amorphous SiO$_2$ with 4.1 OH/nm², reaction O-[C3H9Si]* + HfI4 → O-HfI3* + [C3H9Si]I at a full inhibitor layer of (dimethylamino)trimethylsilane (bound by SiMe3(NMe2) + H* → SiC3H9* + C2H7N; 2.8 per nm²), less one molecule per cell,, lateral cell area 1.45 nm², under 10 Pa of gas; transition-state theory on optB88-vdW//r2SCAN+rVV10 (remark: not checked against measurements; an unconfirmed saddle; one patch of a glass that a learned potential made; the slab has a lower form; with estimated vibrations); log10 of net reaction events per site per second at 150 °C, disregarding competing reactions: -17.8; log10 of net reaction events per site per second at 250 °C, disregarding competing reactions: -14.7; log10 of net reaction events per site per second at 350 °C, disregarding competing reactions: -12.5
bare Ru(0001), reaction Ru(EtCp)2 → C14H17Ru* + H* (by C-H scission; Ru(EtCp)2 = bis(ethylcyclopentadienyl)ruthenium) at a full inhibitor layer of trimethylamine (bound by NMe3 → C3H8N* + ½ H2; 3.2 per nm²), less one molecule per cell,, 1.57 nm² cell, gas at 10 Pa; transition-state theory on optB88-vdW//r2SCAN+rVV10 (remark: not checked against measurements; assumes that the H is carried off; with estimated vibrations); log10 of net reaction events per site per second at 150 °C, disregarding competing reactions: 4.2; log10 of net reaction events per site per second at 250 °C, disregarding competing reactions: 4.1; log10 of net reaction events per site per second at 350 °C, disregarding competing reactions: 3.9
amorphous Al2O3 with 7.2 OH per nm², reaction C2H6ClOSi* + H* → C2H7ClOSi at a full inhibitor layer of dichlorodimethylsilane (bound by SiMe2Cl2 + H* → SiC2H6Cl* + HCl; 3.6 per nm²), 1.11 nm² cell; transition-state theory on HSE06-D3(BJ)//r2SCAN+rVV10 (remark: r2SCAN+rVV10 missed its lab check on layers' densities and losses; one patch of a glass that a learned potential made; the loss may only thin the layer; the slab has a lower form); log10 of net reaction events per site per second at 150 °C, disregarding competing reactions: 2.4; log10 of net reaction events per site per second at 250 °C, disregarding competing reactions: 5.6; log10 of net reaction events per site per second at 350 °C, disregarding competing reactions: 7.5; log10 of net reaction events per site per second at 450 °C, disregarding competing reactions: 8.5
Si(100)-(2×1), with one Cl on each dimer atom, reaction Cl* + SiH3Me → H* + SiH2MeCl (SiH3Me = methylsilane), 1.18 nm² cell, gas at 10 Pa; transition-state theory on ωB97M-V//r2SCAN+rVV10 (remark: r2SCAN+rVV10 missed its lab check on sticking probabilities); log10 of net reaction events per site per second at 150 °C, disregarding competing reactions: -15.8; log10 of net reaction events per site per second at 250 °C, disregarding competing reactions: -12.7; log10 of net reaction events per site per second at 350 °C, disregarding competing reactions: -10.5; log10 of net reaction events per site per second at 450 °C, disregarding competing reactions: -8.9
amorphous HfO$_2$ with 6.7 OH/nm², reaction C4H7O2* + H* → C3H8 + CO2* at a full inhibitor layer of butanoic acid (bound by nPrCOOH + OH* → C4H7O2* + H2O; 5.0 per nm²), 1.19 nm² periodic slab model; transition-state theory on ωB97M-V//r2SCAN+rVV10 (remark: r2SCAN+rVV10 missed its lab check on layers' densities and losses; a product that is written as adsorbed lies loose; one patch of a glass that a learned potential made; other bonds change too; the loss may only thin the layer; with estimated vibrations); log10 of net reaction events per site per second at 150 °C, disregarding competing reactions: -25.8; log10 of net reaction events per site per second at 250 °C, disregarding competing reactions: -18.3; log10 of net reaction events per site per second at 350 °C, disregarding competing reactions: -13.2; log10 of net reaction events per site per second at 450 °C, disregarding competing reactions: -9.5
bare tungsten(110), reaction IiPr → C9H15N2* + H* (by C-H scission; IiPr = 1,3-diisopropylimidazol-2-ylidene), lateral cell area 1.13 nm², under 10 Pa of gas; transition-state theory on optB88-vdW//r2SCAN+rVV10 (remark: r2SCAN+rVV10 missed its lab check on sticking probabilities; assumes that the H is carried off); log10 of net reaction events per site per second at 150 °C, disregarding competing reactions: 4.3; log10 of net reaction events per site per second at 250 °C, disregarding competing reactions: 4.3; log10 of net reaction events per site per second at 350 °C, disregarding competing reactions: 4.2; log10 of net reaction events per site per second at 450 °C, disregarding competing reactions: 4.2
Cu$_2$O(100) with 5.6 bridging OH/nm² (model of native copper oxide), reaction [C2H3O2]* + Hf(NMe2)4 → NMe2* + [C2H3O2]Hf(NMe2)3* (Hf(NMe2)4 = tetrakis(dimethylamido)hafnium) at a full inhibitor layer of acetic acid (bound by AcOH + OH* → C2H3O2* + H2O; 5.6 per nm²), lateral cell area 1.43 nm², under 10 Pa of gas; transition-state theory on rev-vdW-DF2//r2SCAN+rVV10 (remark: not checked against measurements; an unconfirmed saddle; in the adsorbed product the ligand only bridges to the surface; the product can fall back, so it assumes a further step that takes 1 s; with estimated vibrations); log10 of net reaction events per site per second at 150 °C, disregarding competing reactions: -24.4; log10 of net reaction events per site per second at 250 °C, disregarding competing reactions: -23.5; log10 of net reaction events per site per second at 350 °C, disregarding competing reactions: -22.9
amorphous Si$_3$N$_4$ film surface with NH$_2$ and NH site densities of 4.3 and 4.3 nm⁻², respectively, reaction N-H* + MoO2Cl2 → N-MoO2Cl* + HCl at a full inhibitor layer of 1,2-ethanedithiol (bound by ethanedithiol + NH2* → C2H5S2* + NH3; 3.4 per nm²), lateral cell area 1.16 nm², under 10 Pa of gas; transition-state theory on optB88-vdW//r2SCAN+rVV10 (remark: not checked against measurements; its edge-sharing tetrahedra may be unusually reactive; one patch of a glass that a learned potential made; the reference layer relaxed to a lower form; the slab has a lower form; with estimated vibrations); log10 of net reaction events per site per second at 250 °C, disregarding competing reactions: -7.0; log10 of net reaction events per site per second at 400 °C, disregarding competing reactions: -5.6; log10 of net reaction events per site per second at 550 °C, disregarding competing reactions: -4.7
bare molybdenum(110), reaction SiH2(NEt2)2 → C8H21N2Si* + H* (by C-H scission; SiH2(NEt2)2 = bis(diethylamino)silane) at a full inhibitor layer of butanethiol (bound by BuSH → C4H9S* + ½ H2; 5.9 per nm²), lateral cell area 1.54 nm², under 10 Pa of gas; transition-state theory on r2SCAN+rVV10 (remark: not checked against measurements; from a constrained structure, not a true saddle; the final products' energy is unknown; with estimated vibrations); log10 of net reaction events per site per second at 150 °C, disregarding competing reactions: -56.5; log10 of net reaction events per site per second at 250 °C, disregarding competing reactions: -46.3; log10 of net reaction events per site per second at 350 °C, disregarding competing reactions: -39.4
bare Co(0001), reaction Hf(NMe2)4 → Hf(NMe2)3* + NMe2* (Hf(NMe2)4 = tetrakis(dimethylamido)hafnium) at a full inhibitor layer of butanethiol (bound by BuSH → C4H9S* + ½ H2; 6.1 per nm²), less one molecule per cell,, 1.47 nm² cell, gas at 10 Pa; transition-state theory on rev-vdW-DF2//r2SCAN+rVV10 (remark: not checked against measurements; a structure isn't fully relaxed; a surface atom is drawn up, over an unknown barrier; from a constrained structure, not a true saddle; the final products' energy is unknown; with estimated vibrations); log10 of net reaction events per site per second at 150 °C, disregarding competing reactions: -60.8; log10 of net reaction events per site per second at 250 °C, disregarding competing reactions: -50.2; log10 of net reaction events per site per second at 350 °C, disregarding competing reactions: -43.0
bare copper(111), reaction [C4H10O3P]* + Ru(tmm)(CO)3 → [C4H10O3P]Ru(tmm)(CO)2* + CO (Ru(tmm)(CO)3 = tricarbonyl(trimethylenemethane)ruthenium) at a full inhibitor layer of butylphosphonic acid (bound by BuPO3H2 → PC4H10O3* + ½ H2; 5.4 per nm²), less one molecule per cell,, lateral cell area 1.48 nm², under 10 Pa of gas; transition-state theory on optB88-vdW//r2SCAN+rVV10 (remark: not checked against measurements; from a constrained structure, not a true saddle; the products lie above the transition state; the reference layer relaxed to a lower form; the top may be a constrained point on the way into the layer; with estimated vibrations); log10 of net reaction events per site per second at 150 °C, disregarding competing reactions: -37.0; log10 of net reaction events per site per second at 250 °C, disregarding competing reactions: -29.9; log10 of net reaction events per site per second at 350 °C, disregarding competing reactions: -25.0
TiN (100), bare, reaction MoO2Br2 → MoO2Br* + Br* at a full inhibitor layer of butanethiol (bound by BuSH → C4H9S* + ½ H2; 5.6 per nm²), lateral cell area 1.78 nm², under 10 Pa of gas; transition-state theory on r2SCAN+rVV10 (remark: not checked against measurements; from a constrained structure, not a true saddle; other bonds change too; the inhibitors move aside, over an unknown barrier; the product can fall back, so it assumes a further step that takes 1 s; the reference layer relaxed to a lower form; the top may be a constrained point on the way into the layer; with estimated vibrations); log10 of net reaction events per site per second at 250 °C, disregarding competing reactions: -8.5; log10 of net reaction events per site per second at 400 °C, disregarding competing reactions: -6.7; log10 of net reaction events per site per second at 550 °C, disregarding competing reactions: -6.3
amorphous MoO$_3$ with 4.1 OH/nm² (model of the native oxide on Mo), reaction MoCl5 → MoCl4* + Cl* at a full inhibitor layer of aniline (bound by aniline + OH* → C6H6N* + H2O; 2.7 per nm²), lateral cell area 1.46 nm², under 10 Pa of gas; transition-state theory on HSE06-D3(BJ)//r2SCAN+rVV10 (remark: not checked against measurements; a structure isn't fully relaxed; from a constrained structure, not a true saddle; one patch of a glass that a learned potential made; the product can fall back, so it assumes a further step that takes 1 s; with estimated vibrations); log10 of net reaction events per site per second at 250 °C, disregarding competing reactions: -4.5; log10 of net reaction events per site per second at 400 °C, disregarding competing reactions: -6.6; log10 of net reaction events per site per second at 550 °C, disregarding competing reactions: -7.8